LAK run on AlB3As4 (C2/m) finished: calculated bandgap energy = 0.27 eV
PET-OMat-S (machine-learned potential) run on Nb4VN5 (P-6m2), (0001) biaxial strain, ε = +1% finished: energy relative to the unstrained structure = 4.405 meV atom⁻¹, mean in-plane stress σ∥ (positive = tensile) = 6.522 GPa
HSE06@PBE run on ZrGeSi2O8 (C2/m), (001) biaxial strain, ε = +1.6% finished: calculated smallest valence-to-conduction band gap at the same k-point = 5.037 eV
LDA run on Ga3ScAl2N6 (P31m) finished: formation enthalpy = -1.32 eV atom⁻¹
r2SCAN run on ordered ZnS0.5Se0.5 (P3m1), +1% equibiaxial strain in (0001), other strain components zero finished: frequency of the lowest Γ-point optical mode (negative values denote imaginary frequencies) = 63.80 cm⁻¹
r2SCAN run on V4Mn2Ni3O18 (P-1) finished: net spin moment = 0.37 μ_B/atom
PBE run on Sr2HfRuO6 (P4/mmm), -2.4% equibiaxial strain in (100), other strain components zero (remark: doubtful) finished: net spin moment = 0.08 μ_B/atom
SevenNet-0 (machine-learned potential) run on Ti3Pb2S2 (R-3m) (remark: without LO-TO splitting) finished: highest optical phonon frequency at Γ = 372 cm⁻¹
PBEsol run on CdGePAs (R3m) finished: density of states within about 0.2 eV of the Fermi energy = 0.353 states/eV per atom
MACE-MPA-0+D3(BJ) (machine-learned potential) run on LaYO3 (lanthanum yttrium oxide) (P3m1), (10-10) biaxial strain, ε = +3% finished: energy relative to the unstrained structure = 5.841 meV atom⁻¹, mean in-plane stress σ∥ (positive = tensile) = 2.352 GPa
r2SCAN run on TaZr2N3 (I4/mmm), +4.5% uniaxial strain along [100] finished: c-axis length = 13.50 Å, mass per unit volume = 9.541 g/cc, average nearest-neighbor distance ⟨dNN⟩ = 2.224 Å, minimum first-shell coordination distance d_min of Ta = 2.232 Å, longest Ta bond length in the first coordination shell = 2.288 Å, strain averaged over the two transverse directions = -1.372 %
PBEsol run on MgAl (P2/m), uniaxially strained by +1% along [001] finished: density of states within about 0.2 eV of the Fermi energy = 0.454 states/eV per atom, σ (uniaxial, tension positive) = 0.550 GPa